monoclinic GeO6Pd2 (C2/m), two-dimensional (2D) nanosheet, 1 layer / HLE16 (remark: doubtful) / directional harmonic mean hole mass ⟨1/mh*⟩⁻¹ 4.903 m0